Simulation summary

We ran DFT-r2SCAN on N replacing P (N_P) (5-fold site) in MoP₂ (molybdenum phosphide) (Cmc2₁, orthorhombic) (1 in 24) and found that its energy of substitution is 1.93 eV.

When the (110) surface plane of V₃AsN (Cmcm, orthorhombic) (8.8 Å film) is calculated with DFT-HSE06 (remark: doubtful: it includes the strain energy of another functional's geometry), the specific surface energy is 1.91 J/m².

We ran DFT-r2SCAN on InGa2Bi3 (P2/m) and found that its electronic DOS in a window of about ±0.4 eV centered on the Fermi energy is 0.467 states/eV per atom and its E_mix (ref. InBi and GaBi, both P4/mmm) is 3.587 meV/atom.

When the (101̄1) surface plane of Co-Cu-Al compound Co₂Cu₂Al (R3̄m, rhombohedral) (8.8 Å film) is calculated with DFT-r2SCAN, the net magnetic moment μ is 0.61 μB/atom.